Computed values

Calculations on triclinic TiMo2W3PtAl (P1) with rev-vdW-DF2 (remark: doubtful: it includes the strain energy of another functional's geometry) yield a ΔHf of -0.17 eV/atom. With hybrid DFT (HSE06), we obtain for monoclinic GaAlIn3BP6 (Cm) a ΔHf of -0.29 eV/atom. With r²SCAN+SOC, we obtain for hexagonal strontium platinum silicide SrPt2Si (P6_222) (remark: doubtful: it includes the strain energy of another functional's geometry) a ΔHf of -1.03 eV/atom. With r²SCAN+rVV10, we obtain for monoclinic NaAg2Bi3ZrS8 (C2/m) (remark: doubtful: it includes the strain energy of another functional's geometry) a ΔHf of -0.81 eV/atom. With DFT (r2SCAN), we obtain for orthorhombic strontium ruthenium gallium oxide Sr4RuGaO8 (Cmmm) (remark: not the ground state) a ΔHf of -2.54 eV/atom. Calculations on rhombohedral tantalum gallium carbide Ta2GaC (R3m) with DFT (PBEsol) yield a ΔHf of -0.58 eV/atom. With mBEEF, we obtain for L12 VPd3 a ΔHf of -0.33 eV/atom. With DFT (PBEsol), we obtain for hexagonal Zr2Sn intermetallic (P6_3/mmc) a ΔHf of -0.56 eV/atom. With hybrid DFT (HSE06), we obtain for monoclinic BaH4O2Br2 (C2/c) a ΔHf of -1.55 eV/atom. Measurements on it find a formation enthalpy of -1365 kJ/mol, or -1.572 eV/atom (monoclinic, 298 K). Calculations on cubic RaPo (Fm-3m) with hybrid DFT (HSE06) yield a ΔHf of -1.71 eV/atom. Calculations on monoclinic CaMgCu4Si2Se6Te2 (Cm) with LAK (remark: doubtful: it includes the strain energy of another functional's geometry) yield a ΔHf of -0.61 eV/atom. Calculations on monoclinic Mg2Pd5Ag2Au3 intermetallic (C2/m) with DFT (r2SCAN) yield a ΔHf of -0.37 eV/atom. With DFT (r2SCAN), we obtain for monoclinic La5TlSe2S2 (Cm) a ΔHf of -1.97 eV/atom. With SevenNet-l3i5 (machine-learned potential), we obtain for TaMoSe4 (Cm) (remark: doubtful: it includes the strain energy of another functional's geometry) a ΔHf of -0.74 eV/atom. With BLYP, we obtain for tetragonal TaPd2Cu intermetallic (I4/mmm) (remark: doubtful: it includes the strain energy of another functional's geometry) a ΔHf of -0.22 eV/atom. Calculations on orthorhombic Sc3Cu2Ga9 intermetallic (Immm) with DFT (r2SCAN) yield a ΔHf of -0.45 eV/atom. With r²SCAN+SOC, we obtain for Ru2Pt3 (R-3m) a ΔHf of 0.00 eV/atom. With N12, we obtain for tetragonal HfPd4Zn5 intermetallic (P4/mmm) (remark: doubtful: it includes the strain energy of another functional's geometry) a ΔHf of -0.50 eV/atom. Calculations on BaAgCuSeS (C2/m) with MACE-MPA-0 (machine-learned potential) yield a ΔHf of -0.86 eV/atom. With hybrid DFT (HSE06), we obtain for rhombohedral titanium nickel oxide TiNiO3 (R3c) (remark: not the ground state; doubtful: it includes the strain energy of another functional's geometry) a ΔHf of -2.56 eV/atom. In experiments on TiNiO3 (R-3), the formation enthalpy is -1202.4 kJ/mol (298 K). Calculations on monoclinic HfZrSe3Te (C2/m) with r²SCAN+rVV10 (remark: doubtful: it includes the strain energy of another functional's geometry) yield a ΔHf of -1.41 eV/atom. With hybrid DFT (HSE06), we obtain for cubic V2MoMn intermetallic (F-43m) (remark: doubtful: it includes the strain energy of another functional's geometry) a ΔHf of 0.31 eV/atom. Calculations on Cs2MgCrH6 (P-3m1) with SevenNet-l3i5 (machine-learned potential) yield a ΔHf of -0.20 eV/atom. With hybrid DFT (HSE06), we obtain for Sc4AsTe3 (I4/mmm) (remark: doubtful: it includes the strain energy of another functional's geometry) a ΔHf of -1.34 eV/atom.